{"formula": "TlSbF6", "sg": "C2/m", "case": "-0.5% biaxial strain in the (001) plane", "xc": "PBEsol", "minimum optical phonon frequency ω_min at the Γ point (imaginary modes negative) [cm-1]": 24.39, "mean electronic dielectric constant ε∞": 2.269, "zero-frequency electronic refractive index (directional average)": 1.506}